Compound  Symmetry  System  Functional  Remark  Theoretical E_gap [eV]
W-Mo compound WMo  Imma  +2.4% uniaxial strain along [010], other dimensions held  WC  -  0.00
thorium digermanide  I41/amd  -1.5% biaxial strain in the (001) plane  DFT-PBEsol  -  0.00
Pb4Sb2S5Te2  R-3m  -  SCAN  -  0.38
Bi2Te  P-3m1  +0.75% biaxial strain in the (0001) plane  DFT-PBE  -  0.00
Mo4SSe7  P3m1  +1% biaxial strain in the (0001) plane  HSE06@PBE  -  1.01
TiCu  P-6m2  -0.8% biaxial strain in the (0001) plane  DFT-PBEsol  -  0.00
Sr2ZrTiO6  I4/m  -2.25% uniaxial strain along [110], other dimensions held  DFT-r2SCAN  -  3.17
tungsten molybdenum telluride WMoTe4  P3m1  -  r2SCAN+rVV10  -  0.82
Ti3Ru2Al3  Pmm2  -0.8% uniaxial strain along [100]  DFT-r2SCAN  -  0.00
gallium aluminum antimonide Ga6AlSb7  R3m  +1.6% uniaxial strain along [0001]  DFT-PBE  -  0.00
indium gallium aluminum oxide InGaAl2O6  Cm  +3% biaxial strain in the (010) plane, other dimensions held  DFT-PBEsol  -  2.21
SnGe3SeSTe2  Pm  -  HSE06@PBE  -  1.03
cesium silver titanium selenide Cs2Ag2TiSe4  P42/mcm  -  DFT-HSE06  -  2.03
Na6SbBi  P-6m2  +2% uniaxial strain along [0001]  DFT (LDA)  doubtful: so small a gap may close between the k-points  0.07
LaYNb2O8  P2  -0.75% biaxial strain in the (100) plane  HSE06@PBE  -  5.38
sodium ferrite  C2/m  +2% uniaxial strain along [001]  DFT-r2SCAN  -  1.04